Calculated properties

PBE force theorem predicts that ScFe2 (Fd-3m) (transition: Curie) has a paramagnetic Curie temperature θp (force theorem) of 1078 K, a spin-wave bandwidth (magnetic force theorem) of 470 meV and a magnon stiffness calculated with the force theorem of 554 meV Å². PBE force theorem gives TaMnNi2 (I-4m2) (transition: Curie) a paramagnetic Curie temperature θp (force theorem) of 755 K, a spin-wave bandwidth (magnetic force theorem) of 175 meV and a magnon stiffness calculated with the force theorem of 392 meV Å². PBE force theorem gives Mn2RhPt (Fm-3m) (transition: Curie) a paramagnetic Curie temperature θp (force theorem) of 287 K, a spin-wave bandwidth (magnetic force theorem) of 50 meV and a magnon stiffness calculated with the force theorem of 97 meV Å². PBE force theorem gives CrPdKF6 (Pmmm) (transition: Néel) a paramagnetic Curie temperature θp (force theorem) of -14 K.